formula	symmetry	system	theory	c-axis lattice thermal conductivity at 300 K from the Boltzmann transport equation with r2SCAN [W m-1 K-1]
AlC₂P	I-42d, #122	temperature: 300, grain: 20	DFT-r2SCAN	220.16